First-principles data

TASK gives a Ge dangling bond (backed by two Ge and one Si) with N in place of the Ge near the interface of SiO2 on relaxed Si0.25Ge0.75(001) (0.5 Å into the Si0.25Ge0.75 from interface 2) (remark: one site in one model; one charge is only metastable; the same calculation in HSE06 missed its lab check) a 0/-1 CTL relative to the Si0.25Ge0.75 VBM of 0.94 eV.